DFT results

According to DFT (r2SCAN), Ge1 Nb1 Ta1 (space group I4/mmm, no. 139) has a cell volume per atom of 17.3 Å^3/atom. At the PET-OMat-S (machine-learned potential) level, Pt2 Ta1 Ti5 (space group P-4m2, no. 115) (remark: without LO-TO splitting) shows a maximum zone-center phonon frequency (no LO-TO splitting) of 331 1/cm. At the DFT-PBEsol level, Fe3 N2 (space group I4/mmm, no. 139) (ferromagnetic (110) planes stacked antiferromagnetically) shows a DOS near EF (about ±0.4 eV) of 1.060 states/eV per atom, a maximum local spin moment of 2.007 Bohr magnetons and an E − EFM (reference started ferromagnetic) of 54.68 meV per Fe atom. According to DFT (r2SCAN), Pd11 Zr9 (space group I4/m, no. 87) (at 8 GPa) has a ΔV/V of -4.803 %. According to hybrid DFT (HSE06), Al1 Ga4 N8 Sc1 Y2 (space group Amm2, no. 38) (uniaxial strain ∥ [001]: -2%) has a calculated electronic band gap of 2.67 eV. At the r²SCAN+D3(BJ) level, C2H9N4O4As (space group Cc, no. 9) shows a ΔEf of -0.63 eV per atom. According to PET-MAD-S 1.6 (machine-learned potential), Hg2SnGeBi3P (space group P1) has a lowest optical-branch frequency at the BZ center (negative for an imaginary mode) of 17.23 1/cm. According to optB88-vdW, Au1 O2 Sb1 (space group P6_3/mmc, no. 194) has a ΔEf of -0.71 eV per atom. At the hybrid DFT (HSE06) level, Ni5 Pt1 Si6 (space group Pmm2, no. 25) shows a ΔEf of -0.50 eV per atom. According to WC, BaLaPt4 (space group F-43m) has a cell volume per atom of 20.0 Å^3/atom. According to WC, Cd1 Sb2 Sr2 (space group Cmc2_1, no. 36) has a cell volume per atom of 32.3 Å^3/atom. At the SCAN+rVV10 level, Np1 Si2 (space group C2/c, no. 15) shows a DOS near EF (about ±0.4 eV) of 1.788 states/eV per atom and a maximum local spin moment of 3.903 Bohr magnetons. At the PET-OMat-S (machine-learned potential) level, IrSiP (space group Pmn21) (+0.75% biaxial strain in the (010) plane) shows an E_strain of 1.713 meV atom⁻¹ and a ⟨σ∥⟩ (tension positive) of 2.288 GPa. At the MACE-MPA-0 (machine-learned potential) level, C15 YCo2 (ε_biax = -0.8% in the (111) plane) shows an E_strain of 0.941 meV atom⁻¹ and a ⟨σ∥⟩ (tension positive) of -1.234 GPa. At the r²SCAN+rVV10 level, S2 Sn3 Te4 (space group P3m1, no. 156) shows a ΔEf of -0.21 eV per atom. At the DFT-PBEsol level, Ga4 Ni3 Pd1 Pt4 (space group Cm, no. 8) (using the Ni3PdPt4Sn4 cell parameters) shows a DOS near EF (about ±0.4 eV) of 0.744 states/eV per atom. According to DFT (r2SCAN), Co1 Ni1 Pt1 Si3 (space group Pmm2, no. 25) (uniaxial strain ∥ [100]: -3.6%) has a cell volume per atom of 13.5 Å^3/atom. According to PBEsol+DMFT, Pt2Ni9Ge (space group P4/mmm) has a largest persistent d-electron local moment in the paramagnet of 0.357 Bohr magnetons, an instantaneous d-shell moment (maximum over sites) of 1.061 Bohr magnetons and a ratio of the quasiparticle effective mass to the band mass of 1.895. According to DD-PBE0, Ag1 Au1 B2 O4 (space group C2, no. 5) has a calculated smallest direct gap of 4.236 eV. At the DFT (r2SCAN) level, Al3 Co3 Cu1 (space group R3m, no. 160) (remark: doubtful) shows a ΔEf of -0.04 eV per atom. At the DFT-PBEsol level, AgPtAu6 (space group I4/mmm) (+2.25% biaxial strain in the (110) plane) (remark: doubtful) shows a DOS near EF (about ±0.2 eV) of 0.310 states/eV per atom and an E_strain of 7.488 meV atom⁻¹. At the r²SCAN+rVV10 level, C7H8N4Te (space group P2_1, no. 4) (remark: doubtful: it includes the strain energy of another functional's geometry) shows a ΔEf of 0.00 eV per atom. According to PET-OMAD-S+D3(BJ) (machine-learned potential), C10H12N2O8S2 (space group P-1) (remark: without LO-TO splitting) has a maximum zone-center phonon frequency (no LO-TO splitting) of 3150 1/cm. According to hybrid DFT (HSE06), Ge3 Se5 Sn3 Te1 (space group P4mm, no. 99) (ε_biax = -1.6% in the (001) plane) has a calculated smallest direct gap of 0.441 eV, an E_strain of 5.978 meV atom⁻¹ and a ⟨σ∥⟩ (tension positive) of -2.543 GPa. According to hybrid DFT (HSE06), CdSiN2 (space group I-42d) (+1.2% biaxial strain in the (001) plane) has a me* of 0.33 mₑ. At the MACE-MPA-0 (machine-learned potential) level, NbO2 (space group I41/a) shows a cell volume per atom of 12.2 Å^3/atom. At the DFT-PBEsol level, Sc2AuIn3 (space group P3m1) shows a nearest-neighbor distance averaged over all atoms of 2.827 Å, a cell parameter a of 4.618 Å, a c-axis length of 7.046 Å and a first-shell ⟨d⟩ at the In site of 3.003 Å. According to MACE-MPA-0 (machine-learned potential), Cr1 Ta7 (space group Pmmm, no. 47) has a cell volume per atom of 17.4 Å^3/atom. At the DD-r²SCANH level, C8H6Br2N2 (space group Pca2_1, no. 29) shows a calculated electronic band gap of 5.22 eV. At the DFT (r2SCAN) level, Mn1 Mo1 Nb6 (space group Pmmm, no. 47) shows a cell volume per atom of 16.7 Å^3/atom. According to DFT-PBEsol, Ga1 Ir2 Mn1 (space group P4/mmm, no. 123) (120° spiral spin structure) has a net magnetization of 0.00 Bohr magnetons per atom. At the r²SCAN+SOC level, Cu3 In1 (space group Fm-3m, no. 225) shows a ΔEf of 0.02 eV per atom.